Relaxed structures from a DFT study of the reaction O-H* + O-Zr(OH)3* → (O)2Zr(OH)2* + H2O (condensation; following O-H* + ZrCl4 → O-ZrCl3* + HCl and then O-ZrCl3* + H2O → O-ZrCl2(OH)* + HCl and then O-ZrCl2(OH)* + H2O → O-ZrCl(OH)2* + HCl and then O-ZrCl(OH)2* + H2O → O-Zr(OH)3* + HCl; the grafted Zr is bonded to one O and one OH of the surface) on amorphous SiO2 with 4.1 OH per nm²

They can include metastable forms, forms that only their symmetry keeps from distorting, and reference structures, such as a clean host or a free molecule. Many lattices were held, and may come from another functional. Learned potentials proposed many of the starting structures, and made any amorphous part.

A slab (2 Cl, 12 H, 61 O, 29 Si and 1 Zr atoms), relaxed in r2SCAN+rVV10 with the first 34 atoms held:
105
Lattice="12.0481 0 0 -0.1842 12.0409 0 0 0 25" pbc="T T F"
H 6.495 8.504 6
H 1.397 2.37 6.221
H 5.891 4.253 6.189
H 11.44 11.547 6.236
O 0.269 11.591 6.618
O 0.771 2.226 6.933
O 8.161 3.645 7.092
H 10.633 4.226 7.212
Si 6.606 3.958 7.436
Si 6.571 8.685 7.449
Si 0.771 0.764 7.654
O 7.192 10.182 7.744
H 2.94 4.14 7.884
Si 9.444 3.98 8.027
O 5.941 2.668 8.148
O 7.549 7.546 8.092
O 5.076 8.57 8.086
O 2.237 0.405 8.21
O 6.488 5.182 8.481
O 9.145 0.083 8.704
O 11.695 0.874 8.784
O 9.067 5.368 8.81
O 3.884 10.753 8.875
O 9.703 2.679 8.951
Si 7.654 6.183 8.968
Si 7.948 10.878 9.001
Si 3.326 0.06 9.347
Si 10.2 1.178 9.301
Si 4.285 9.267 9.312
O 8.806 9.659 9.647
O 2.968 8.441 9.835
O 6.863 11.426 10.101
O 5.329 9.28 10.562
O 2.308 11.819 10.685
Si 2.995 4.293 9.333
O 2.968 5.888 9.474
O 4.475 1.167 9.665
Si 5.363 2.526 9.678
O 4.373 3.755 9.985
O 1.792 3.575 10.156
O 7.317 6.443 10.528
Si 2.842 7.024 10.587
O 10.322 1.075 10.904
O 6.508 2.66 10.851
Si 9.228 9.489 11.205
O 1.415 6.802 11.33
O 10.728 9.988 11.44
O 11.734 3.231 11.591
O 4.146 7.021 11.568
Si 1.305 3.295 11.682
O 9.012 7.981 11.72
Si 7.107 11.468 11.706
O 9.045 3.164 11.787
Si 10.447 2.323 11.94
Si 7.653 7.122 11.945
Si 4.951 8.406 11.91
Si 7.603 2.445 12.039
Si 2.031 0.285 12.146
O 7.886 0.865 12.077
O 8.237 10.398 12.096
O 1.988 1.917 12.228
O 0.345 11.807 12.354
O 6.406 8.022 12.49
O 1.707 4.56 12.647
O 5.871 11.207 12.714
Si 1.188 6.101 12.785
O 3.923 9.236 12.834
Si 11.483 10.549 12.755
O 7.94 6.063 13.126
O 0.336 9.294 13.227
O 2.783 11.624 13.271
O 10.678 1.766 13.427
O 11.718 6.091 13.39
O 7.224 2.779 13.605
O 1.959 7.139 13.785
O 10.426 11.132 13.852
Si 3.359 10.263 13.956
Si 1.174 8.469 14.348
Si 5.954 11.204 14.366
Si 10.338 0.582 14.484
Si 8.202 6.426 14.698
H 8.048 10.506 14.718
O 8.75 0.767 14.783
H 7.663 4.295 14.765
O 9.703 6.99 14.85
O 6.202 0.689 14.857
Si 7.431 1.722 14.885
Si 11.254 6.582 14.884
O 2.269 9.509 14.892
O 7.142 10.227 14.902
O 4.581 10.611 14.934
H 7.121 8.357 15.232
O 8.07 4.927 15.394
O 7.12 7.392 15.357
O 0.066 7.881 15.373
O 11.239 0.677 15.804
O 11.56 5.364 15.928
O 7.431 2.59 16.215
H 10.962 3.702 16.323
H 11.054 1.46 16.359
O 10.343 3.084 16.763
H 11.423 5.632 16.85
Zr 8.61 3.752 17.32
Cl 9.1 6.019 18.018
Cl 8.136 2.809 19.422

A slab (2 Cl, 12 H, 61 O, 29 Si and 1 Zr atoms), relaxed in r2SCAN+rVV10 with the first 34 atoms held:
105
Lattice="12.0481 0 0 -0.1842 12.0409 0 0 0 25" pbc="T T F"
H 6.495 8.504 6
H 1.397 2.37 6.221
H 5.891 4.253 6.189
H 11.44 11.547 6.236
O 0.269 11.591 6.618
O 0.771 2.226 6.933
O 8.161 3.645 7.092
H 10.633 4.226 7.212
Si 6.606 3.958 7.436
Si 6.571 8.685 7.449
Si 0.771 0.764 7.654
O 7.192 10.182 7.744
H 2.94 4.14 7.884
Si 9.444 3.98 8.027
O 5.941 2.668 8.148
O 7.549 7.546 8.092
O 5.076 8.57 8.086
O 2.237 0.405 8.21
O 6.488 5.182 8.481
O 9.145 0.083 8.704
O 11.695 0.874 8.784
O 9.067 5.368 8.81
O 3.884 10.753 8.875
O 9.703 2.679 8.951
Si 7.654 6.183 8.968
Si 7.948 10.878 9.001
Si 3.326 0.06 9.347
Si 10.2 1.178 9.301
Si 4.285 9.267 9.312
O 8.806 9.659 9.647
O 2.968 8.441 9.835
O 6.863 11.426 10.101
O 5.329 9.28 10.562
O 2.308 11.819 10.685
Si 2.995 4.291 9.33
O 2.981 5.887 9.461
O 4.476 1.166 9.665
Si 5.36 2.526 9.674
O 4.371 3.754 9.986
O 1.792 3.569 10.149
O 7.314 6.434 10.531
Si 2.845 7.019 10.575
O 6.51 2.671 10.837
O 10.32 1.074 10.904
Si 9.213 9.49 11.213
O 1.41 6.795 11.297
O 10.707 9.989 11.482
O 11.733 3.227 11.578
O 4.143 7.019 11.564
Si 1.303 3.29 11.675
O 8.998 7.979 11.722
Si 7.099 11.477 11.707
O 9.048 3.171 11.782
Si 10.448 2.324 11.936
Si 7.643 7.117 11.948
Si 4.945 8.404 11.908
Si 7.604 2.454 12.02
Si 2.02 0.277 12.145
O 7.886 0.875 12.057
O 8.219 10.399 12.104
O 1.979 1.909 12.226
O 0.337 11.792 12.348
O 6.399 8.021 12.491
O 1.703 4.559 12.63
O 5.86 11.243 12.721
Si 1.176 6.101 12.752
O 3.929 9.237 12.839
Si 11.478 10.545 12.79
O 7.917 6.067 13.144
O 11.699 6.121 13.32
O 0.31 9.284 13.277
O 2.757 11.606 13.278
O 10.678 1.77 13.424
O 7.21 2.79 13.582
O 1.962 7.125 13.751
O 10.464 11.155 13.915
Si 3.341 10.248 13.963
Si 1.166 8.425 14.363
Si 5.926 11.236 14.373
Si 10.32 0.61 14.497
O 8.716 0.744 14.722
Si 8.196 6.479 14.702
H 8.018 10.558 14.747
Si 7.429 1.731 14.849
H 7.645 4.349 14.825
Si 11.235 6.518 14.846
O 9.702 7.019 14.824
O 6.179 0.722 14.878
O 2.268 9.47 14.9
O 7.115 10.261 14.915
O 4.556 10.633 14.938
H 7.121 8.423 15.22
O 7.13 7.459 15.364
O 0.087 7.78 15.385
O 8.02 4.999 15.453
O 11.439 5.191 15.746
O 11.123 0.8 15.87
O 7.531 2.607 16.172
H 10.802 1.488 16.483
H 11.158 5.292 16.668
Zr 8.395 3.887 17.407
O 10.03 2.827 17.61
Cl 9.39 6.028 18.009
H 10.731 3 18.248
Cl 7.005 3.637 19.275

A slab (2 Cl, 12 H, 61 O, 29 Si and 1 Zr atoms), relaxed in r2SCAN+rVV10 with the first 34 atoms held:
105
Lattice="12.0481 0 0 -0.1842 12.0409 0 0 0 25" pbc="T T F"
H 6.495 8.504 6
H 1.397 2.37 6.221
H 5.891 4.253 6.189
H 11.44 11.547 6.236
O 0.269 11.591 6.618
O 0.771 2.226 6.933
O 8.161 3.645 7.092
H 10.633 4.226 7.212
Si 6.606 3.958 7.436
Si 6.571 8.685 7.449
Si 0.771 0.764 7.654
O 7.192 10.182 7.744
H 2.94 4.14 7.884
Si 9.444 3.98 8.027
O 5.941 2.668 8.148
O 7.549 7.546 8.092
O 5.076 8.57 8.086
O 2.237 0.405 8.21
O 6.488 5.182 8.481
O 9.145 0.083 8.704
O 11.695 0.874 8.784
O 9.067 5.368 8.81
O 3.884 10.753 8.875
O 9.703 2.679 8.951
Si 7.654 6.183 8.968
Si 7.948 10.878 9.001
Si 3.326 0.06 9.347
Si 10.2 1.178 9.301
Si 4.285 9.267 9.312
O 8.806 9.659 9.647
O 2.968 8.441 9.835
O 6.863 11.426 10.101
O 5.329 9.28 10.562
O 2.308 11.819 10.685
Si 2.998 4.287 9.332
O 2.979 5.883 9.468
O 4.477 1.165 9.665
Si 5.366 2.523 9.679
O 4.378 3.753 9.987
O 1.798 3.56 10.151
O 7.303 6.447 10.522
Si 2.846 7.019 10.578
O 10.319 1.07 10.904
O 6.508 2.659 10.857
Si 9.223 9.49 11.207
O 1.413 6.794 11.305
O 10.724 9.973 11.461
O 11.733 3.221 11.578
O 4.147 7.02 11.564
Si 1.303 3.281 11.675
O 9.005 7.98 11.711
Si 7.102 11.472 11.709
O 9.047 3.163 11.794
Si 10.448 2.317 11.939
Si 7.644 7.131 11.932
Si 4.947 8.406 11.909
Si 7.606 2.443 12.044
Si 2.022 0.268 12.149
O 7.894 0.865 12.073
O 8.226 10.394 12.098
O 1.972 1.899 12.231
O 0.344 11.769 12.356
O 6.403 8.029 12.492
O 1.703 4.55 12.629
O 5.865 11.238 12.726
Si 1.176 6.09 12.756
O 3.93 9.233 12.845
Si 11.481 10.52 12.781
O 7.927 6.069 13.109
O 11.697 6.108 13.325
O 0.297 9.255 13.288
O 2.762 11.6 13.281
O 10.687 1.754 13.422
O 7.234 2.771 13.615
O 1.961 7.108 13.763
O 10.438 11.123 13.878
Si 3.342 10.242 13.97
Si 1.161 8.406 14.374
Si 5.936 11.228 14.379
Si 10.346 0.579 14.485
H 7.618 4.286 14.694
Si 8.187 6.434 14.674
H 8.024 10.531 14.725
O 8.757 0.734 14.769
O 6.218 0.703 14.903
Si 7.467 1.722 14.905
Si 11.242 6.476 14.862
O 9.699 6.949 14.86
O 2.263 9.46 14.9
O 7.122 10.234 14.901
O 4.56 10.63 14.941
H 7.128 8.395 15.179
O 7.938 4.941 15.351
O 7.156 7.438 15.368
O 0.085 7.748 15.398
O 11.465 5.132 15.723
O 11.243 0.689 15.809
O 7.57 2.595 16.221
H 11.071 1.398 16.446
H 11.327 5.116 16.676
Zr 8.262 4.081 17.389
H 8.714 6.859 17.577
O 8.843 5.912 17.651
Cl 10.316 2.997 18.002
Cl 6.636 3.909 19.069

A slab (2 Cl, 12 H, 61 O, 29 Si and 1 Zr atoms), relaxed in r2SCAN+rVV10 with the first 34 atoms held:
105
Lattice="12.0481 0 0 -0.1842 12.0409 0 0 0 25" pbc="T T F"
H 6.495 8.504 6
H 1.397 2.37 6.221
H 5.891 4.253 6.189
H 11.44 11.547 6.236
O 0.269 11.59 6.618
O 0.771 2.226 6.933
O 8.161 3.645 7.092
H 10.634 4.226 7.212
Si 6.606 3.958 7.436
Si 6.571 8.685 7.449
Si 0.771 0.764 7.654
O 7.192 10.182 7.744
H 2.94 4.14 7.884
Si 9.444 3.98 8.027
O 5.941 2.668 8.148
O 7.549 7.546 8.092
O 5.076 8.57 8.086
O 2.237 0.405 8.21
O 6.488 5.182 8.481
O 9.145 0.083 8.704
O 11.695 0.874 8.784
O 9.067 5.368 8.81
O 3.884 10.753 8.875
O 9.703 2.679 8.951
Si 7.654 6.183 8.968
Si 7.948 10.878 9
Si 3.326 0.06 9.346
Si 10.2 1.178 9.301
Si 4.285 9.267 9.312
O 8.806 9.659 9.647
O 2.968 8.441 9.835
O 6.863 11.426 10.101
O 5.329 9.28 10.562
O 2.308 11.819 10.685
Si 2.999 4.289 9.332
O 2.98 5.885 9.467
O 4.477 1.165 9.665
Si 5.364 2.524 9.678
O 4.377 3.754 9.987
O 1.799 3.564 10.151
O 7.307 6.436 10.526
Si 2.845 7.02 10.579
O 10.321 1.071 10.904
O 6.51 2.658 10.852
Si 9.219 9.484 11.208
O 1.412 6.794 11.306
O 10.72 9.97 11.461
O 11.735 3.227 11.575
O 4.144 7.021 11.567
Si 1.305 3.287 11.675
O 9 7.974 11.714
Si 7.104 11.473 11.708
O 9.05 3.166 11.782
Si 10.451 2.322 11.934
Si 7.642 7.119 11.941
Si 4.947 8.406 11.91
Si 7.609 2.448 12.035
Si 2.019 0.272 12.147
O 7.893 0.867 12.079
O 8.225 10.394 12.098
O 1.974 1.904 12.23
O 0.339 11.779 12.35
O 6.402 8.026 12.488
O 1.705 4.554 12.633
O 5.864 11.238 12.722
Si 1.178 6.095 12.76
O 3.933 9.237 12.845
Si 11.477 10.528 12.776
O 7.915 6.066 13.131
O 11.702 6.109 13.334
O 0.304 9.272 13.284
O 2.759 11.604 13.279
O 10.685 1.766 13.421
O 7.24 2.788 13.604
O 1.964 7.12 13.76
O 10.43 11.137 13.869
Si 3.345 10.249 13.967
Si 1.165 8.419 14.37
Si 5.937 11.237 14.373
Si 10.348 0.59 14.483
Si 8.187 6.487 14.687
H 8.03 10.552 14.75
O 8.764 0.766 14.789
H 7.651 4.347 14.778
O 9.697 7.02 14.807
O 6.216 0.718 14.883
Si 7.46 1.739 14.885
Si 11.227 6.513 14.857
O 2.269 9.469 14.901
O 7.125 10.258 14.912
O 4.562 10.642 14.939
H 7.125 8.437 15.202
O 7.12 7.472 15.339
O 7.986 5.005 15.423
O 0.088 7.77 15.394
O 11.257 0.694 15.801
O 11.412 5.185 15.758
O 7.522 2.62 16.205
H 11.054 1.365 16.468
H 11.225 5.271 16.702
Zr 8.239 4.01 17.432
Cl 9.197 6.188 17.941
Cl 10.171 2.767 18.121
O 6.882 3.992 18.765
H 6.601 4.499 19.53

A slab (2 Cl, 12 H, 61 O, 29 Si and 1 Zr atoms), relaxed in r2SCAN+rVV10 with the first 34 atoms held:
105
Lattice="12.0481 0 0 -0.1842 12.0409 0 0 0 27.5" pbc="T T F"
H 6.495 8.504 6
H 1.397 2.37 6.221
H 5.891 4.253 6.189
H 11.44 11.547 6.236
O 0.269 11.59 6.618
O 0.771 2.226 6.933
O 8.161 3.645 7.092
H 10.634 4.226 7.212
Si 6.606 3.958 7.436
Si 6.571 8.685 7.449
Si 0.771 0.764 7.654
O 7.192 10.182 7.744
H 2.94 4.14 7.884
Si 9.444 3.98 8.027
O 5.941 2.668 8.148
O 7.549 7.546 8.092
O 5.076 8.57 8.086
O 2.237 0.405 8.21
O 6.488 5.182 8.481
O 9.145 0.083 8.704
O 11.695 0.874 8.784
O 9.067 5.368 8.81
O 3.884 10.753 8.875
O 9.703 2.679 8.951
Si 7.654 6.183 8.968
Si 7.948 10.878 9
Si 3.326 0.06 9.346
Si 10.2 1.178 9.301
Si 4.285 9.267 9.312
O 8.806 9.659 9.647
O 2.968 8.441 9.835
O 6.863 11.426 10.101
O 5.329 9.28 10.562
O 2.308 11.819 10.685
Si 3.001 4.29 9.331
O 2.981 5.886 9.466
O 4.477 1.166 9.665
Si 5.365 2.524 9.678
O 4.378 3.754 9.988
O 1.8 3.564 10.15
O 7.31 6.435 10.527
Si 2.844 7.02 10.578
O 10.321 1.071 10.903
O 6.511 2.657 10.852
Si 9.219 9.484 11.208
O 1.41 6.795 11.303
O 10.719 9.972 11.461
O 11.734 3.228 11.572
O 4.143 7.021 11.567
Si 1.304 3.288 11.674
O 9.001 7.975 11.716
Si 7.104 11.474 11.707
O 9.05 3.167 11.783
Si 10.451 2.324 11.933
Si 7.643 7.118 11.942
Si 4.948 8.404 11.909
Si 7.61 2.447 12.036
Si 2.02 0.273 12.147
O 7.896 0.867 12.078
O 8.224 10.393 12.098
O 1.973 1.904 12.229
O 0.34 11.779 12.353
O 6.403 8.025 12.487
O 1.703 4.556 12.632
O 5.863 11.242 12.72
Si 1.176 6.097 12.758
O 3.934 9.237 12.844
Si 11.476 10.529 12.776
O 7.917 6.068 13.135
O 11.7 6.112 13.333
O 0.302 9.272 13.283
O 2.761 11.605 13.277
O 10.687 1.766 13.419
O 7.239 2.787 13.604
O 1.963 7.122 13.756
O 10.428 11.137 13.868
Si 3.346 10.25 13.965
Si 1.165 8.421 14.368
Si 5.938 11.238 14.371
Si 10.35 0.592 14.482
Si 8.189 6.488 14.691
H 8.033 10.546 14.733
O 8.767 0.77 14.791
H 7.651 4.35 14.787
O 9.699 7.021 14.812
O 6.219 0.717 14.885
Si 7.461 1.74 14.886
Si 11.229 6.514 14.857
O 2.27 9.47 14.898
O 7.128 10.257 14.902
O 4.564 10.642 14.937
H 7.125 8.439 15.203
O 7.123 7.474 15.345
O 7.989 5.007 15.43
O 0.092 7.77 15.395
O 11.263 0.694 15.797
O 11.415 5.184 15.755
O 7.524 2.622 16.206
H 11.064 1.365 16.465
H 11.243 5.268 16.702
Zr 8.247 4.006 17.438
Cl 9.199 6.182 17.954
Cl 10.179 2.761 18.122
O 6.889 3.983 18.772
H 6.61 4.489 19.537

A slab (1 Cl, 13 H, 62 O, 29 Si and 1 Zr atoms), relaxed in r2SCAN+rVV10 with the first 34 atoms held:
106
Lattice="12.0481 0 0 -0.1842 12.0409 0 0 0 27.5" pbc="T T F"
H 6.495 8.504 6
H 1.397 2.37 6.221
H 5.891 4.253 6.189
H 11.44 11.547 6.236
O 0.269 11.59 6.618
O 0.771 2.226 6.933
O 8.161 3.645 7.092
H 10.634 4.226 7.212
Si 6.606 3.958 7.436
Si 6.571 8.685 7.449
Si 0.771 0.764 7.654
O 7.192 10.182 7.744
H 2.94 4.14 7.884
Si 9.444 3.98 8.027
O 5.941 2.668 8.148
O 7.549 7.546 8.092
O 5.076 8.57 8.086
O 2.237 0.405 8.21
O 6.488 5.182 8.481
O 9.145 0.083 8.704
O 11.695 0.874 8.784
O 9.067 5.368 8.81
O 3.884 10.753 8.875
O 9.703 2.679 8.951
Si 7.654 6.183 8.968
Si 7.948 10.878 9
Si 3.326 0.06 9.346
Si 10.2 1.178 9.301
Si 4.285 9.267 9.312
O 8.806 9.659 9.647
O 2.968 8.441 9.835
O 6.863 11.426 10.101
O 5.329 9.28 10.562
O 2.308 11.819 10.685
Si 2.994 4.291 9.331
O 2.974 5.887 9.469
O 4.477 1.166 9.666
Si 5.362 2.527 9.677
O 4.371 3.754 9.986
O 1.79 3.569 10.15
O 7.313 6.442 10.528
Si 2.842 7.021 10.581
O 6.511 2.674 10.844
O 10.324 1.076 10.904
Si 9.222 9.492 11.209
O 1.413 6.798 11.315
O 10.721 9.985 11.458
O 11.736 3.227 11.591
O 4.145 7.021 11.566
Si 1.306 3.291 11.678
O 9.004 7.983 11.72
Si 7.104 11.476 11.707
O 9.053 3.168 11.796
Si 10.452 2.319 11.945
Si 7.646 7.125 11.942
Si 4.947 8.406 11.909
O 7.892 0.874 12.047
Si 7.606 2.452 12.03
Si 2.027 0.281 12.145
O 8.229 10.401 12.101
O 1.986 1.911 12.227
O 0.345 11.793 12.349
O 6.402 8.024 12.493
O 1.715 4.557 12.633
O 5.869 11.242 12.725
Si 1.188 6.096 12.77
O 3.93 9.241 12.838
Si 11.492 10.535 12.769
O 7.923 6.07 13.13
O 0.337 9.275 13.238
O 2.771 11.615 13.275
O 10.688 1.75 13.427
O 11.717 6.099 13.36
O 7.214 2.773 13.594
O 1.973 7.125 13.766
O 10.467 11.124 13.891
Si 3.348 10.256 13.961
Si 1.174 8.435 14.352
Si 5.938 11.227 14.377
Si 10.327 0.576 14.486
O 8.722 0.708 14.7
Si 8.206 6.453 14.689
H 8.022 10.516 14.714
H 7.646 4.318 14.798
O 9.7 7.026 14.834
O 6.194 0.706 14.895
Si 7.45 1.714 14.866
Si 11.24 6.533 14.871
O 2.268 9.484 14.895
O 7.119 10.232 14.906
O 4.564 10.627 14.939
H 7.11 8.378 15.217
O 8.048 4.965 15.413
O 7.145 7.419 15.392
O 0.081 7.818 15.374
O 11.132 0.735 15.86
O 11.411 5.274 15.863
O 7.584 2.578 16.187
H 10.826 1.434 16.474
H 10.895 5.41 16.688
Zr 8.556 3.888 17.355
O 10.191 2.795 17.49
O 9.448 5.631 17.701
H 11.01 3.128 17.874
H 9.297 6.549 17.936
Cl 7.218 3.748 19.292

A slab (1 Cl, 13 H, 62 O, 29 Si and 1 Zr atoms), relaxed in r2SCAN+rVV10 with the first 34 atoms held:
106
Lattice="12.0481 0 0 -0.1842 12.0409 0 0 0 27.5" pbc="T T F"
H 6.495 8.504 6
H 1.397 2.37 6.221
H 5.891 4.253 6.189
H 11.44 11.547 6.236
O 0.269 11.59 6.618
O 0.771 2.226 6.933
O 8.161 3.645 7.092
H 10.634 4.226 7.212
Si 6.606 3.958 7.436
Si 6.571 8.685 7.449
Si 0.771 0.764 7.654
O 7.192 10.182 7.744
H 2.94 4.14 7.884
Si 9.444 3.98 8.027
O 5.941 2.668 8.148
O 7.549 7.546 8.092
O 5.076 8.57 8.086
O 2.237 0.405 8.21
O 6.488 5.182 8.481
O 9.145 0.083 8.704
O 11.695 0.874 8.784
O 9.067 5.368 8.81
O 3.884 10.753 8.875
O 9.703 2.679 8.951
Si 7.654 6.183 8.968
Si 7.948 10.878 9
Si 3.326 0.06 9.346
Si 10.2 1.178 9.301
Si 4.285 9.267 9.312
O 8.806 9.659 9.647
O 2.968 8.441 9.835
O 6.863 11.426 10.101
O 5.329 9.28 10.562
O 2.308 11.819 10.685
Si 2.997 4.289 9.33
O 2.983 5.885 9.454
O 4.476 1.164 9.665
Si 5.362 2.523 9.678
O 4.373 3.751 9.988
O 1.793 3.567 10.148
O 7.319 6.453 10.525
Si 2.849 7.016 10.571
O 10.311 1.075 10.906
O 6.504 2.649 10.855
Si 9.225 9.498 11.207
O 1.414 6.792 11.29
O 10.713 10.023 11.466
O 11.729 3.223 11.577
O 4.156 7.007 11.55
Si 1.301 3.294 11.674
O 9.018 7.991 11.717
Si 7.094 11.461 11.706
O 9.029 3.157 11.804
Si 10.438 2.329 11.934
Si 7.662 7.129 11.942
Si 4.951 8.394 11.903
Si 2.031 0.28 12.148
O 7.873 0.854 12.094
Si 7.588 2.433 12.052
O 8.23 10.399 12.103
O 1.98 1.912 12.228
O 0.346 11.803 12.383
O 6.406 8.017 12.494
O 1.697 4.562 12.626
Si 1.169 6.106 12.749
O 5.853 11.182 12.701
O 3.909 9.217 12.82
Si 11.474 10.553 12.788
O 7.97 6.07 13.109
O 11.699 6.146 13.32
O 0.286 9.286 13.278
O 2.774 11.606 13.277
O 10.676 1.771 13.424
O 7.193 2.762 13.615
O 1.965 7.136 13.738
Si 3.339 10.228 13.95
O 10.447 11.162 13.917
Si 1.148 8.417 14.356
Si 5.936 11.169 14.353
Si 10.298 0.623 14.49
H 7.633 4.218 14.65
Si 8.228 6.338 14.697
H 8.034 10.461 14.655
O 6.18 0.652 14.841
O 8.731 0.799 14.813
Si 7.378 1.718 14.917
Si 11.305 6.434 14.909
O 2.241 9.484 14.885
O 7.133 10.198 14.882
O 4.567 10.569 14.926
O 9.737 6.818 14.954
H 7.159 8.291 15.216
O 7.987 4.84 15.318
O 7.187 7.337 15.405
O 0.083 7.778 15.384
O 11.743 5.193 15.796
O 11.092 0.884 15.884
H 11.934 0.453 16.048
O 7.324 2.551 16.253
H 11.148 4.566 16.279
H 10.577 2.599 16.861
O 10.187 3.475 17.01
Zr 8.298 3.861 17.426
H 7.693 6.54 17.56
O 8.139 5.741 17.859
Cl 7.842 2.786 19.492

A slab (1 Cl, 13 H, 62 O, 29 Si and 1 Zr atoms), relaxed in r2SCAN+rVV10 with the first 34 atoms held:
106
Lattice="12.0481 0 0 -0.1842 12.0409 0 0 0 27.5" pbc="T T F"
H 6.495 8.504 6
H 1.397 2.37 6.221
H 5.891 4.253 6.189
H 11.44 11.547 6.236
O 0.269 11.59 6.618
O 0.771 2.226 6.933
O 8.161 3.645 7.092
H 10.634 4.226 7.212
Si 6.606 3.958 7.436
Si 6.571 8.685 7.449
Si 0.771 0.764 7.654
O 7.192 10.182 7.744
H 2.94 4.14 7.884
Si 9.444 3.98 8.027
O 5.941 2.668 8.148
O 7.549 7.546 8.092
O 5.076 8.57 8.086
O 2.237 0.405 8.21
O 6.488 5.182 8.481
O 9.145 0.083 8.704
O 11.695 0.874 8.784
O 9.067 5.368 8.81
O 3.884 10.753 8.875
O 9.703 2.679 8.951
Si 7.654 6.183 8.968
Si 7.948 10.878 9
Si 3.326 0.06 9.346
Si 10.2 1.178 9.301
Si 4.285 9.267 9.312
O 8.806 9.659 9.647
O 2.968 8.441 9.835
O 6.863 11.426 10.101
O 5.329 9.28 10.562
O 2.308 11.819 10.685
Si 2.996 4.293 9.333
O 2.972 5.889 9.473
O 4.476 1.167 9.665
Si 5.364 2.526 9.679
O 4.374 3.755 9.986
O 1.792 3.579 10.157
O 7.317 6.442 10.528
Si 2.843 7.023 10.586
O 10.325 1.075 10.904
O 6.509 2.661 10.852
Si 9.227 9.488 11.204
O 1.415 6.799 11.328
O 10.729 9.986 11.436
O 11.735 3.23 11.593
O 4.146 7.022 11.57
Si 1.305 3.297 11.682
O 9.012 7.979 11.719
Si 7.109 11.47 11.706
O 9.049 3.164 11.79
Si 10.45 2.32 11.943
Si 7.654 7.119 11.946
Si 4.953 8.405 11.91
Si 7.607 2.445 12.039
Si 2.031 0.288 12.145
O 7.893 0.866 12.068
O 8.236 10.397 12.096
O 1.989 1.919 12.228
O 0.345 11.809 12.352
O 6.408 8.021 12.491
O 1.705 4.561 12.649
Si 11.488 10.546 12.749
O 5.873 11.218 12.717
Si 1.189 6.104 12.785
O 3.93 9.24 12.835
O 7.937 6.06 13.127
O 0.349 9.294 13.215
O 2.784 11.627 13.27
O 10.683 1.759 13.428
O 11.72 6.1 13.391
O 7.229 2.774 13.605
O 1.965 7.139 13.782
O 10.432 11.122 13.85
Si 3.362 10.268 13.954
Si 1.18 8.471 14.342
Si 5.956 11.21 14.368
Si 10.341 0.571 14.482
Si 8.214 6.429 14.696
H 8.044 10.486 14.702
O 8.751 0.752 14.769
H 7.725 4.289 14.783
O 9.698 7.043 14.824
O 6.208 0.691 14.87
Si 7.443 1.721 14.889
Si 11.241 6.602 14.878
O 2.273 9.512 14.89
O 7.136 10.221 14.9
O 4.58 10.62 14.935
H 7.101 8.33 15.239
O 8.141 4.929 15.397
O 7.114 7.366 15.371
O 0.07 7.89 15.367
O 11.234 0.667 15.807
O 11.49 5.382 15.927
O 7.471 2.589 16.215
H 11.004 3.629 16.333
H 11.048 1.453 16.362
O 10.416 3.035 16.836
H 11.214 5.624 16.829
Zr 8.66 3.745 17.341
Cl 9.182 6.036 18.043
O 8.271 3.008 19.05
H 7.965 2.782 19.926

A slab (1 Cl, 13 H, 62 O, 29 Si and 1 Zr atoms), relaxed in r2SCAN+rVV10 with the first 34 atoms held:
106
Lattice="12.0481 0 0 -0.1842 12.0409 0 0 0 27.5" pbc="T T F"
H 6.495 8.504 6
H 1.397 2.37 6.221
H 5.891 4.253 6.189
H 11.44 11.547 6.236
O 0.269 11.59 6.618
O 0.771 2.226 6.933
O 8.161 3.645 7.092
H 10.634 4.226 7.212
Si 6.606 3.958 7.436
Si 6.571 8.685 7.449
Si 0.771 0.764 7.654
O 7.192 10.182 7.744
H 2.94 4.14 7.884
Si 9.444 3.98 8.027
O 5.941 2.668 8.148
O 7.549 7.546 8.092
O 5.076 8.57 8.086
O 2.237 0.405 8.21
O 6.488 5.182 8.481
O 9.145 0.083 8.704
O 11.695 0.874 8.784
O 9.067 5.368 8.81
O 3.884 10.753 8.875
O 9.703 2.679 8.951
Si 7.654 6.183 8.968
Si 7.948 10.878 9
Si 3.326 0.06 9.346
Si 10.2 1.178 9.301
Si 4.285 9.267 9.312
O 8.806 9.659 9.647
O 2.968 8.441 9.835
O 6.863 11.426 10.101
O 5.329 9.28 10.562
O 2.308 11.819 10.685
Si 3.003 4.288 9.331
O 2.983 5.885 9.461
O 4.476 1.165 9.665
Si 5.366 2.522 9.681
O 4.382 3.755 9.988
O 1.804 3.56 10.149
O 7.302 6.446 10.521
Si 2.846 7.017 10.575
O 10.315 1.074 10.904
O 6.502 2.643 10.869
Si 9.225 9.488 11.206
O 1.411 6.791 11.296
O 10.721 9.983 11.471
O 11.728 3.234 11.559
O 4.149 7.014 11.558
Si 1.3 3.288 11.671
O 9.008 7.978 11.706
Si 7.101 11.466 11.707
O 9.034 3.166 11.781
Si 10.442 2.336 11.923
Si 7.648 7.127 11.931
Si 4.948 8.4 11.906
O 7.889 0.856 12.101
Si 7.602 2.436 12.056
O 8.226 10.39 12.098
Si 2.02 0.267 12.151
O 1.961 1.9 12.23
O 0.343 11.771 12.378
O 6.404 8.021 12.492
O 1.697 4.555 12.628
O 5.859 11.208 12.709
Si 1.172 6.099 12.754
O 3.924 9.225 12.837
Si 11.465 10.53 12.799
O 7.943 6.061 13.1
O 11.702 6.121 13.334
O 0.267 9.266 13.321
O 2.769 11.599 13.277
O 10.676 1.787 13.412
O 7.251 2.773 13.632
O 1.967 7.126 13.743
O 10.404 11.15 13.88
Si 3.343 10.235 13.963
Si 1.156 8.404 14.381
Si 5.947 11.191 14.359
Si 10.353 0.616 14.478
H 8.038 10.442 14.644
H 7.814 4.261 14.7
Si 8.227 6.41 14.664
O 9.702 7.024 14.844
O 6.234 0.668 14.866
O 8.79 0.81 14.854
Si 7.443 1.726 14.927
Si 11.23 6.475 14.877
O 2.261 9.463 14.896
O 7.133 10.198 14.878
O 4.57 10.606 14.932
H 7.109 8.315 15.219
O 8.118 4.923 15.354
O 7.129 7.352 15.371
O 0.108 7.727 15.412
O 11.333 0.731 15.753
O 11.379 5.149 15.759
H 11.48 1.593 16.15
O 7.398 2.582 16.26
H 10.748 4.992 16.508
H 6.31 6.324 17.018
Zr 7.711 4.094 17.523
O 6.445 5.536 17.56
O 9.624 4.683 17.687
H 10.059 4.694 18.547
Cl 7.496 3.059 19.651
